Simulation summary

| Formula | Case | Method | Remark | Thermodynamic threshold (T = 0 K) [eV] |
|---|---|---|---|---|
| ionizing collision of an electron with a free GaClBr molecule producing GaCl + Br⁺ + 2e | - | CCSD(T)//ωB97X-D3(BJ) | not checked against measurements | 13.09 |
| gas-phase ion-pair formation e⁻ + cod → C8H11⁺ (SMILES [CH]1/C=C\CC/C=C\C1) + H⁻ + e⁻ | parent molecule: 1,5-cyclooctadiene | B2GP-PLYP-D3(BJ)//ωB97X-D3(BJ) | not checked against measurements | 9.77 |
| the gas-phase dissociative ionization e⁻ + ZnMeCl → ZnMe⁺ + Cl + 2 e⁻ | - | ωB97M-V//ωB97X-D3(BJ) | not checked against measurements | 11.95 |
| gas-phase dissociative electron attachment e⁻ + TiCl(NMe2) → TiCl⁻ + NMe2 | - | r²SCAN-D4//ωB97X-D3(BJ) | not checked against measurements | 2.62 |
| gas-phase electron-impact dissociative ionization e + NFBr → NF⁺ + Br + 2e | - | CCSD(T)//ωB97X-D3(BJ) | not checked against measurements | 13.61 |
| gas-phase dissociative ionization e⁻ + ZnCl(NEt2) → ZnCl + NEt2⁺ (rearranged) + 2 e⁻ | - | B2GP-PLYP-D3(BJ)//ωB97X-D3(BJ) | not checked against measurements | 8.06 |
| gas-phase reaction e + AsO → O⁺ + As + 2e | - | B2GP-PLYP-D3(BJ)//ωB97X-D3(BJ) | not checked against measurements | 18.56 |
| gas-phase ion-pair formation e⁻ + Zn(NMe2)2 → Zn(NMe2)⁺ + NMe2⁻ + e⁻ | - | PBE0-D3(BJ)//ωB97X-D3(BJ) | not checked against measurements | 9.56 |
| gas-phase dissociative electron attachment e⁻ + SH(OEt) → SH⁻ + OEt | - | ωB97M-V//ωB97X-D3(BJ) | not checked against measurements; a structure keeps a stray imaginary mode | 0.26 |
| gas-phase ion-pair formation e⁻ + SeH(SiMe3) → Se(SiMe3)⁺ + H⁻ + e⁻ | - | CCSD(T)//ωB97X-D3(BJ) | not checked against measurements | 11.03 |
| the gas-phase dissociative ionization e⁻ + ZnMe(iPr) → ZnMe + iPr⁺ + 2 e⁻ | - | B2GP-PLYP-D3(BJ)//ωB97X-D3(BJ) | not checked against measurements | 9.94 |
| the gas-phase dissociative electron attachment e⁻ + SeHBr → SeH + Br⁻ | - | CCSD(T)//ωB97X-D3(BJ) | not checked against measurements | -1.23 |
| the gas-phase dissociative ionization e⁻ + GaH3(PMe3) → GaH2(PMe3) + H⁺ + 2 e⁻ | - | r²SCAN-D4//ωB97X-D3(BJ) | not checked against measurements | 16.93 |
| gas-phase dissociative electron attachment e⁻ + Sc(vinyl)Cl2 → Sc(vinyl)Cl⁻ + Cl | - | r²SCAN-D4//ωB97X-D3(BJ) | not checked against measurements | 4.41 |
| gas-phase dissociative electron attachment e⁻ + GeMe3(NHMe) → GeMe2(NHMe) + CH3⁻ | - | B2GP-PLYP-D3(BJ)//ωB97X-D3(BJ) | not checked against measurements | 3.31 |
| the gas-phase dissociative electron attachment e⁻ + TaCl4(O2CH) → TaCl3(O2CH) + Cl⁻ | - | PBE0-D3(BJ)//ωB97X-D3(BJ) | not checked against measurements | 0.30 |